First-principles data

SiHI2/iPr-amd-covered CoSi2(111) (Si-terminated, 1.3 iPr-amd/nm²) (1.49 nm² cell, iPr-amd: N,N'-diisopropylacetamidinate) was studied in rev-vdW-DF2 (remark: this method missed its lab check on clean surfaces; an adsorbed state may be short-lived; the clean surface's cell may differ in width), where its ΔE_ads relative to the clean surface (positive = weaker adsorption) equals 0.25 eV.
Within r²SCAN, Au on Sn's site in rutile SnO2 in P42/mnm (in its lowest form at each charge) (remark: the supercell may bias an open shell's anisotropy; not checked against measurements) is found to have a lowest eigenvalue of the elastic dipole tensor in charge state 0 (positive for lattice expansion) of -3.6 eV, a P_2 (q = 0), elastic dipole tensor eigenvalue with P_1 ≤ P_2 ≤ P_3 (positive for expansion) of -0.5 eV and a highest principal component of the elastic dipole tensor, P_max (charge state 0, positive for expansion of the host) of 6.5 eV.
Within ωB97X-D3(BJ), an intermediate minimum on the potential energy surface for the gas-phase ligand exchange VCl4 + AlH(CH3)2 → VHCl3 + Al(CH3)2Cl (doublet, old and new bonds both present) is found to have an entropy difference ΔS vs. free reactants (298 K, 1 bar) of -157.0 J/(mol K), a r_V–Al (extra reactant–reactant bond) of 2.97 Å, a MBO(V–Al) for the additional bond between reactants 1 and 2 of 0.22, a Hirshfeld group charge Q of the atoms originating from the first reactant of -0.09 e and a total spin population on the atoms of the first reactant of 1.03.
Within r2SCAN+rVV10, the reaction CH3* + H* → CH4(g) (recombinative desorption) at two bonded surface atoms (Ga-CH3 and N-H) on clean GaN(10-10) but for one Mg atom in the closest like top site not directly bonded to the site (1.32 nm² supercell) is found to have a Bader charge of the reacting Ga atom at the transition state of 1.65 e, a Bader charge of the reacting N atom at the transition state of -1.62 e, a Bader charge of the reacting H atom at the transition state of 0.35 e and a Bader charge of the reacting C atom at the transition state of -0.46 e.
Within r2SCAN with HSE06 band edges, phosphorus on the magnesium site (PMg) in MgZnO2 in No. 26 (chemically ordered alloy, elemental reservoirs (Δμ_i = 0 for all species)) (remark: an unsure finite-size correction; not checked against measurements) is found to have a formation energy with the Fermi level at midgap of 0.94 eV and a lowest-formation-energy charge state at midgap of 3 e.
The band of the O-H stretch of OH bonded to two Zn (one mode per cell) at the reacting site before the step O-H* + O-ZnEt* → (O)2Zn* + C2H6 (earlier: ZnEt2 binds at O-H and loses Et as C2H6) on amorphous InGaZnO4 with a surface OH density of 6.9 nm⁻² (1.2 nm² surface cell) was studied in r2SCAN+rVV10 (remark: one small patch, and a learned potential made the glass), where its bond length averaged over the stretching bonds equals 0.965 Å and its Cartesian interatomic force constant along the bond equals 48.7 eV/Å².
Within r²SCAN, a Ga atom (bonded to 4 O; to 5 O without the defect; 3.70 Å from the defect) at an O vacancy (charge +2; the missing O was bonded to 3 In; nearest metals In at 2.0 Å, In at 2.3 Å, In at 2.4 Å, Ga at 3.1 Å and Ga at 3.4 Å) in amorphous In-Ga-Zn oxide (In:Ga:Zn = 3:2:1) (remark: such values missed their lab check; a learned potential made the glass) is found to have a ⁷¹Ga quadrupolar coupling constant C_Q of 19.6 MHz and an asymmetry parameter η of the electric field gradient tensor of 0.51.
Within PBEsol ΔSCF on r2SCAN geometries, an added O atom (bonded to 1 Ta at 1.77 Å and 1 Al at 1.91 Å with an angle of 168°; 2.0 Å into the amorphous Al2O3 from the electrode's outer plane) at interstitial O (2.0 Å into the amorphous Al2O3 from the electrode's outer plane) in a stack of TaN(001)–amorphous Al2O3–TaN(001) junction with O added at an areal density of 4.8 nm⁻² (remark: atoms' shifts narrowly missed their lab check; one small model of the interface; the stack has a lower, rebuilt form; includes a wider rearrangement of the stack; atoms move off their sites; the oxide's binding energies are probably too high) is found to have an O 1s BE (vs. E_F, calibrated to one measured line) of 530.55 eV.
Within r²SCAN, an In atom (bonded to 6 O; 2.42 Å from the defect) at interstitial H (charge +1; as a hydroxyl; nearest metals In at 2.4 Å, In at 2.6 Å, Ga at 2.8 Å, In at 2.8 Å and In at 3.0 Å) in amorphous indium gallium oxide with an atomic In:Ga ratio of 3:1 (remark: not checked against measurements; a learned potential made the glass; includes a lasting rearrangement of the glass; without the cell's charged background, about 0.2 eV higher per unit of positive charge; with the core hole its sign may differ) is found to have an initial-state chemical shift of the In 1s binding energy from its mean in the defect-free film of 0.32 eV and a change in the atom's initial-state In 1s binding energy on introducing the defect of 0.20 eV.
Within HSE06 on r2SCAN+rVV10 geometries, perovskite SrZrO3:N,F (1 N_O + 1 F_O per 8 f.u.) (lowest in energy of the arrangements tried, cell shape and volume relaxed, space group P1) (remark: not checked against measurements) is found to have a calculated band-gap energy of 4.63 eV.
Within HSE, Si on In's site next to interstitial H in zinc-blende InP in F-43m (charge +1, spin 1/2, about C3v symmetry, nucleus: P with 1 Si at 2.27 Å and 3 In at 2.60 to 2.64 Å, 4.43 Å from the atom with the most spin, mean of 3 alike) (remark: this charge is never the stable one; the isotropic part lacks core polarization) is found to have a smallest-magnitude principal value of the ³¹P hyperfine tensor of 15.6 MHz, a middle principal phosphorus-31 HFC value by magnitude of 19.7 MHz and a ³¹P HFC A_zz (principal value of largest magnitude) of 50.2 MHz.
a wurtzite AlN(0001) film sandwiched between two Al(111) electrodes under short-circuit boundary conditions (8 cation planes thick, fcc Al strained to fit the film, abrupt single-domain model, polarized from bottom to top, with one N vacancy in the layer of cation plane 3 from the bottom, one per 58 Å², neutral cell) was studied in RPBE on r2SCAN+rVV10 geometries (remark: not checked against measurements; an electrode reconstructed), where its VFE (uncorrected, relative to N2 at 0 K) equals 4.60 eV.
Ta(CH3O)(NH2)* dissociation into Ta(CH3O)* + NH2* on the nitrogen-terminated (10-11) surface of ε-TaN was studied in harmonic transition-state theory on rev-vdW-DF2 (remark: this method missed its lab check on barriers), where its log10 k_f(200 °C) in s⁻¹ equals 5.9, its log10 k_f(300 °C) in s⁻¹ equals 7.2, its log10 k_f(400 °C) in s⁻¹ equals 8.1 and its log10 of the reverse rate coefficient in s⁻¹ per surface site at 300 °C, for unit coverages of the reacting species equals 6.1.
A Zn atom (bonded to 4 O; 3.30 Å from the defect) at an O vacancy holding two H (charge 0; as two H on metals; the missing O was bonded to 1 Ga and 3 Zn; nearest metals Ga at 1.6 Å, Zn at 2.1 Å, Zn at 2.2 Å, Zn at 3.0 Å and Zn at 3.5 Å) in amorphous Ga-Zn oxide (Ga:Zn = 1:5) was studied in r²SCAN (remark: not checked against measurements; a learned potential made the glass; includes a lasting rearrangement of the glass; with the core hole its sign may differ), where its initial-state chemical shift of the Zn 1s binding energy from its mean in the defect-free film equals -0.07 eV and its change in the atom's initial-state Zn 1s binding energy on introducing the defect equals 0.25 eV.
inward S transport at the spin-polarized, ferromagnetic Ni(100) surface (1.8 S per nm², inward diffusion, most stable site on the surface to most stable site at 2.15–4.3 Å depth) was studied in rev-vdW-DF2 + harmonic transition-state theory (remark: not checked against measurements; rough, as the saddle is mainly a motion of other atoms; the saddle leads to a state with a displaced host atom), where its log₁₀(k/s⁻¹) at 200 °C equals -30.7, its log₁₀(k/s⁻¹) at 300 °C equals -23.1 and its log₁₀(k/s⁻¹) at 400 °C equals -17.8.
Si on La's site next to Sr on La's site in hexagonal La2O3 in P-3m1 (charge +1, spin 1/2, about C1 symmetry, nucleus: Sr with 6 O at 2.40 to 2.78 Å, part of the defect, 5.51 Å from the atom with the most spin) was studied in r2SCAN on HSE06 geometries (remark: a lower, rearranged state exists; the isotropic part lacks core polarization), where its ⁸⁷Sr Fermi contact constant a equals 0.25 MHz and its axial part (A∥ − A_iso)/2 of the ⁸⁷Sr hyperfine interaction equals -0.05 MHz.
the gas-phase dissociation LaCl3(NMe3)⁺ (in loosely held pieces) → LaCl2(NMe3) + Cl⁺ was studied in ωB97M-V//ωB97X-D3(BJ) (remark: not checked against measurements), where its fragmentation energy at 0 K equals 10.19 eV.
hydrogenation of the surface acac ligand to Hacac* by H2O*, leaving OH*, on Rh(100) (Hacac: acetylacetone (enol), acac: acetylacetonate) was studied in rev-vdW-DF2 (remark: this method missed its lab check), where its activation barrier with respect to the separately adsorbed reactants equals 0.13 eV.
SiH4* → SiH3* + H* over Si-terminated NiSi2(111) in the presence of 7.8 CO per nm² (supercell area of 1.15 nm²) was studied in optB88-vdW//rev-vdW-DF2 (remark: the same calculation in rev-vdW-DF2 missed its lab check on clean surfaces' barriers; the layer has a lower arrangement that the search missed; counts from the reactant's rearranged layer; the top may be too high, as its layer is in a higher form than the reactant's; the layer is metastable; only an estimate, as no saddle converged), where its E_TS − E(gas-phase reactant) equals 0.28 eV.
Within ωB97M-V/SMD//B3LYP-D4, the cleavage of the Si–O bond by H3PO4 in water for the Si(OSiH3)F2-OSiH3 cluster model of SiO2 (associative pathway, 6 additional explicit waters, etchant concentration 1 mol/L) (remark: this method missed its lab check; the change with temperature is unreliable) is found to have a Gibbs energy of activation at 80 °C taken as the largest increase from the reactants or any preceding minimum of 79.9 kJ/mol, a log10(k_Eyring/s⁻¹) per bond at 80 °C with 1 mol/L etchant of 1.1, a Gibbs energy of activation at 160 °C taken as the largest increase from the reactants or any preceding minimum of 99.0 kJ/mol and a log10(k_Eyring/s⁻¹) per bond at 160 °C with 1 mol/L etchant of 1.0.
Within r2SCAN+rVV10//rev-vdW-DF2, the reaction Al(N(CH3)2)2(Cp)* → Al(N(CH3)2)(Cp)* + N(CH3)2* on Al/Cu-terminated θ-CuAl2(101) (remark: the same calculation in rev-vdW-DF2 missed its lab check; the surface itself rearranges) is found to have a forward activation barrier from the adsorbed reactant of 0.47 eV.
Within r²SCAN, the 12 O atoms (those within 4 Å of the defect) at an O vacancy (charge 0; the missing O was bonded to 2 In, 1 Ga and 1 Zn; nearest metals In at 2.3 Å, In at 2.4 Å, Zn at 2.5 Å, Ga at 3.0 Å and Zn at 3.2 Å) in amorphous InGaZnO_x (In/Ga/Zn molar ratio 2/1/3) (remark: not checked against measurements; a learned potential made the glass) is found to have an initial-state ⟨E_B(defect) − E_B(no defect)⟩ for the O 1s level of the same atoms of 0.09 eV.
As on Ge's site next to As on Ge's site in rutile GeO2 in P42/mnm (charge +1, spin 1/2, about C2v symmetry, nucleus: Ge with 6 O at 1.86 to 1.91 Å, 3.44 Å from the atom with the most spin, mean of 2 alike) was studied in HSE (remark: this charge is never the stable one; the isotropic part lacks core polarization), where its smallest-magnitude principal value of the ⁷³Ge hyperfine tensor equals -16.9 MHz, its ⁷³Ge principal hyperfine coupling constant of intermediate magnitude equals -16.9 MHz and its largest-magnitude principal value of the ⁷³Ge hyperfine tensor equals -17.9 MHz.
Boron on the magnesium site (BMg) in magnesium oxide (MgO) (spin-polarized, total moment 1 μB at charge state 0 and 0 μB at charge state -1) was studied in r²SCAN (remark: one vibration describes it poorly; such barriers missed their lab check, and real ones can be far lower), where its E_b,n (classical, CC diagram, q = 0 before capture) equals 0.74 eV.
Within TASK, a germanium vacancy close to the Ge(001)/Al2O3 interface (site coordinated to 4 Ge in the Ge layer, 3.3 Å below its upper (001) interface with Al2O3 (interface 1)) (remark: one site in one model; includes a wider rearrangement of the stack; the defect moves or rebonds away from this site; its rebonding leaves an atom further out short of a bond; not converged with the cell's size; a charge may be bound only by the small cell; the same calculation in HSE06 missed its lab check) is found to have an ε(0/-1) − E_VBM, Ge of 0.38 eV.
An In atom (bonded to 6 O; 3.34 Å from the defect) at interstitial H (charge -1; as a hydroxyl; nearest metals In at 2.5 Å, In at 2.5 Å, In at 2.7 Å, Zn at 2.8 Å and In at 2.9 Å) in amorphous indium zinc oxide with an atomic In:Zn ratio of 1:1 was studied in LAK on r2SCAN geometries (remark: such values missed their lab check, which had only other elements; a learned potential made the glass; it may ionize in a larger cell; metals trap two of the electrons, and in HSE06 such forms are almost never as stable as charge +1), where its ¹¹⁵In quadrupole coupling C_Q (eQV_zz/h) equals 147 MHz.
Within B3LYP-D4/C-PCM, the fourth transition state in the aqueous cleavage of the Ge-O bond of Ge(OH)F2-OSiH3 (a cluster model of SiGe's oxide) by HF with H3O⁺ (3 further explicit waters, etchant at 1 mol/L, its parts already together, associative path; at this point: Ge-O breaks) is found to have a Ge–O distance to the leaving group of 2.794 Å and an imaginary frequency (absolute value) of 56 cm⁻¹.
A C atom (bonded to H, 2 C and Ru; one of 5 alike) of intact adsorbed (2,4-dimethylpentadienyl)(ethylcyclopentadienyl)ruthenium on dehydrated amorphous SiO2 surface exposing strained silicon atoms and bearing 1.4 free OH groups per square nanometer (at a coverage of 0.69/nm²) was studied in HSE06 ΔSCF on r2SCAN+rVV10 geometries (remark: not checked against measurements; one small patch, and a learned potential made the glass; the surface is metastable, as it has a lower form), where its core-level C 1s binding-energy shift (relative to C bonded to H, 2 C and Ru in gaseous Ru(EtCp)(dmpd), a mean over 5 such atoms) equals 1.98 eV.
Within r²SCAN, a Ga dangling bond with three N back-bonds and added NH2 near the Si3N4 interface on the polar faces of GaN (0.6 Å into the GaN from its (0001) gallium-face interface with Si3N4 (interface 1)) (remark: one site in one model; the site was built around H, so may be tight; a lower structure may be missing; the passivant also bonds to other atoms; its depth differs with its charge; not checked against measurements) is found to have a NH2 binding energy (positive = bound) vs. the free radical, charge state 0 before and after of 4.59 eV, a binding energy relative to the gas-phase NH2 radical (positive when bound), Fermi energy at the VBM of GaN of 2.63 eV and an E_bind (gas-phase NH2 radical reference, >0 = bound), E_F at midgap of GaN of 3.81 eV.
the reaction Ru(chd)(CO)* → Ru(chd)* + CO* on Ru/Si-terminated CsCl-type RuSi(110) precovered with 14.4 Si per nm² (0.97 nm² cell, chd: 1,3-cyclohexadiene) was studied in optB88-vdW//rev-vdW-DF2 (remark: the same calculation in rev-vdW-DF2 missed its lab check on clean surfaces' barriers; the surface itself rearranges; an adsorbed state may be short-lived; the saddle has no imaginary mode on a rigid slab), where its reverse activation energy relative to the separately adsorbed products equals 1.01 eV.
Within rev-vdW-DF2, CF2 adsorbed on TiN(111) terminated by a complete F layer on the sites of the next N layer (coverage 1.08 × 10¹⁴ cm⁻², molecular state) (remark: not checked against measurements; an idealized termination; a bond of the surface opens) is found to have an E_ads (negative for stable adsorption) of -0.01 eV.
Within HSE, a vacant In site close to the coherent, pseudomorphic In0.5Ga0.5As/InP(001) interface (6.7 Å from interface 1 on the InP side, site with 4 P neighbors) (remark: one site in one model; one charge is only metastable; the defect moves or rebonds away from this site; this method missed its lab check; includes rebonding) is found to have a mass-weighted atomic displacement on charge capture or emission, ΔQ (+3/+1) of 25.8 amu^½ Å.